Calculated properties

* CdIn$_{2}$GeSbAs$_{3}$ (Cm, no. 8): PET-OMat-S (machine-learned potential) V/N 29.6 Å^3/atom
* Ca-Cu-Ga-Al compound CaCu$_{2}$GaAl (I-4m2, no. 119): HSE06 V/N 18.1 Å^3/atom
* SrAg2Ga (R-3m), +0.8% uniaxial strain along [1-100]: PBEsol mean density of states in a window of roughly ±0.2 eV centred on E$_{F}$ 0.494 states/eV per atom, ⟨v$_{F}$⟩ 6.817 10⁵ m/s, E(ε) − E(0) 0.380 meV per atom, uniaxial stress (+ tensile, − compressive) 0.686 GPa
* InBr$_{2}$I (P-1, no. 2), at 2 GPa: HSE06+D3(BJ) (remark: without LO-TO splitting) highest Γ-point phonon frequency 258 cm⁻¹
* RbKAuAs (Ama2): BLYP (remark: doubtful) hole effective mass (harmonic mean over directions) 1.673 m₀
* nickel thiogallate (NiGa$_{2}$S$_{4}$) (C2/m, no. 12), -4.5% strain applied along the [010] axis: HSE06 magnetic moment per atom 0.00 Bohr magnetons per atom
* Cr-Sn compound CrSn$_{4}$ (Im-3m, no. 229): PBEsol (remark: without LO-TO splitting) highest Γ-point phonon frequency 251 cm⁻¹
* vanadium iron scandium nitride VFe$_{2}$ScN (P4/mmm, no. 123): r2SCAN V/N 12.3 Å^3/atom
* rubidium yttrium indium sulfide RbY$_{2}$InS$_{4}$ (P-6m2, no. 187), under biaxial strain of -1% in the (11-20) plane: PBEsol (remark: without LO-TO splitting) highest Γ-point phonon frequency 307 cm⁻¹
* InGa$_{2}$P$_{2}$As (I-4m2, no. 119): GFN1-xTB (tight binding) lowest zone-centre optic mode frequency (negative when imaginary) 61.82 cm⁻¹
* CuInSn (P4/nmm): PET-OMat-S (machine-learned potential) shear modulus (VRH average) 19.37 GPa, Young's modulus (Voigt–Reuss–Hill average) 52.16 GPa, ΔE relative to F-43m 0.84 meV per atom, polycrystalline Poisson's ratio ν (Hill average) 0.346, longitudinal wave velocity of the polycrystalline aggregate 3.334 km/s, polycrystalline shear wave velocity 1.617 km/s
* Sr-Zn compound Sr$_{4}$Zn (I4/m, no. 87): vdW-DF3-opt1 mean density of states in a window of roughly ±0.2 eV centred on E$_{F}$ 1.196 states/eV per atom
* lead cadmium selenide PbCd$_{4}$Se$_{5}$ (Imm2, no. 44): r2SCAN ε$_{∞}$ (isotropic average) 6.592, zero-frequency electronic refractive index (directional average) 2.567
* rubidium actinium selenide RbAcSe$_{2}$ (P6$_{3}$/mmc, no. 194): DD-r²SCANH calculated lowest direct bandgap 4.395 eV
* ordered Cd$_{0.75}$Hg$_{0.25}$Se (R3m, no. 160): PBEsol (remark: without LO-TO splitting) highest Γ-point phonon frequency 191 cm⁻¹
* TiGeSi2O8 (Immm), -0.8% biaxial strain in the (001) plane: PBEsol V/N 8.7 Å^3/atom
* B2Al4AsSb5 (P3m1), +4.5% shear strain between [0001] and [1-100]: BLYP E(ε) − E(0) 5.330 meV per atom, shear stress component 1.412 GPa
* ordered In$_{0.25}$Ga$_{0.5}$Al$_{0.25}$P (I-4, no. 82): r2SCAN shear modulus (VRH average) 49.65 GPa, Young's modulus (Voigt–Reuss–Hill average) 124.4 GPa, C$_{11}$ 130.4 GPa, C$_{12}$ 60.70 GPa, C$_{13}$ 61.05 GPa
* In$_{2}$BiSbS$_{6}$ (Pmn2$_{1}$, no. 31), under biaxial strain of -0.75% in the (100) plane: HSE06 calculated E$_{g}$ 2.24 eV
* Mo-Cu compound Mo$_{3}$Cu (Pm-3n, no. 223): PET-OMat-S (machine-learned potential) V/N 14.9 Å^3/atom
* cesium lithium selenide CsLiSe (P4$_{2}$/mmc, no. 131): r2SCAN ΔH$_{f}$ -0.90 eV/atom
* palladium silicide PdSi$_{2}$ (I4/mcm, no. 140): HSEsol bulk modulus K 160 GPa
* Ca$_{2}$OS (R-3m, no. 166): PBEsol total (electronic + ionic) dielectric constant 16.0
* Mg$_{2}$CrSO$_{8}$ (Amm2, no. 38): LDA Debye temperature from elastic constants 581.7 K